Cl at the symmetric tilt GB in hcp Ru with boundary plane (10-12) and tilt axis [1-210], substitutional at Ru site, 1.46 solute atoms/nm²
functional: PBEsol + Landauer transport
remark: the same calculation in r2SCAN missed its lab check on pure metals' clean boundaries; may not be converged
specific resistance added to the clean boundary's: 0.050 fΩ m²
specific resistance: 0.594 fΩ m²
mean electron reflection probability: 50.7 %
Landauer conductance per area: 0.8540 ×10¹⁵ S/m²

Cl impurity in a Σ13 [-111](431) symmetric tilt boundary of BCC Mo, interstitial solute, N/A = 3.95 nm⁻²
functional: r²SCAN + Landauer transport
remark: this method missed its lab check on pure metals' clean boundaries; may not be converged
specific resistance added to the clean boundary's: 0.299 fΩ m²
specific resistance: 1.11 fΩ m²
mean electron reflection probability: 56.8 %
Landauer conductance per area: 0.5116 ×10¹⁵ S/m²